| compound | space group | case | observed | method | remark | formation energy [eV/atom] |
|---|---|---|---|---|---|---|
| Pb2CdS2Se | C2 | - | - | SOGGA | doubtful: it includes the strain energy of another functional's geometry | -0.48 |
| SrAl2HfO6 | R32 | - | - | PBEsol | - | -3.06 |
| Y₂Sc₂BiS₃ | Cmmm | - | - | SCAN | doubtful: it includes the strain energy of another functional's geometry | -1.81 |
| Cd₅ZnSSe₅ | P3m1 | - | - | WC | doubtful: it includes the strain energy of another functional's geometry | -0.56 |
| Zr6AlSnC2 | Fm-3m | - | - | HSE06 | doubtful: it includes the strain energy of another functional's geometry | -0.64 |
| Mn₂Ir₄TlAl | P4/mmm | - | - | rVV10 | not the ground state | -0.14 |
| Co₂NiAl₄ | R3̄m | - | - | WC | doubtful: it includes the strain energy of another functional's geometry | -0.53 |
| PbHg₃Te₄ | I4̄2m | - | - | r2SCAN | - | -0.19 |
| RuBi₂O₆ | C2/m | - | - | SevenNet-0 (machine-learned potential) | - | -1.10 |
| TiSSe | C2 | C2 order | - | LAK | doubtful: it includes the strain energy of another functional's geometry | -1.16 |
| Pb₃Mg₂S₅ | I4/mmm | - | - | PBEsol | - | -0.84 |
| NaAuCl₄ | C2/c | - | - | LDA | doubtful: it includes the strain energy of another functional's geometry | -0.97 |
| CrTi₂HfC₂N₂ | Cm | Cm order with 54% unlike pairs | - | PBEsol | - | -1.14 |
| Hf₃SnS₅Se₃ | P3m1 | - | - | LDA | doubtful: it includes the strain energy of another functional's geometry | -1.29 |
| FePtSe₄ | P2₁/c | - | - | PET-OMat-S (machine-learned potential) | - | -0.25 |
| Pb₄Sn₂STe₅ | P3m1 | - | - | r2SCAN | - | -0.44 |
| Zr₄NbCN₄ | R3m | - | - | r2SCAN | - | -1.66 |
| Sn₅PbSe₈ | C2/m | - | - | rVV10 | - | -0.39 |
| Zn4NiAuGa2 | P4/mmm | - | - | SevenNet-l3i5 (machine-learned potential) | - | -0.09 |
| CdCeCu₂ | P6₃/mmc | - | - | MS1 | doubtful: it includes the strain energy of another functional's geometry | -0.15 |
| WPbO₄ | P2₁3 | - | WPbO4 (tetragonal, I41/a): formation enthalpy = -1121.3 kJ/mol (298 K) | optB86b-vdW | doubtful: it includes the strain energy of another functional's geometry | -2.02 |
| SbAl3N2P2 | P3m1 | - | - | PBEsol | - | -0.46 |
| Ba₂SrV₂O₈ | R3̄m | - | - | HSE06 | - | -3.00 |
| In4O3 | I4/mmm | - | - | MACE-MPA-0 (machine-learned potential) | - | -0.85 |
| Ga4AlSb5 | Cm | - | - | PET-MAD-S 1.6 (machine-learned potential) | - | -0.24 |
| NbMo₂S₄Se₂ | P3m1 | - | - | r2SCAN+D3(BJ) | - | -0.97 |
| KCaClBr₂ | Cmcm | - | - | r2SCAN | - | -2.40 |
| La₂Ru₃CoAl₄ | P4̄m2 | - | - | PET-OMat-S (machine-learned potential) | - | -0.43 |
| Zr₃AlSe | Cmcm | - | - | OFR2 | doubtful: it includes the strain energy of another functional's geometry | -0.72 |
| ScCoBC | Pmc2₁ | - | - | r2SCAN | - | -0.39 |
| W2VS5Te | P3m1 | - | - | PET-OMat-S (machine-learned potential) | doubtful: it includes the strain energy of another functional's geometry | -0.67 |
| tetragonal double perovskite Sr₂ZnWO₆ | - | - | - | PBEsol | - | -2.56 |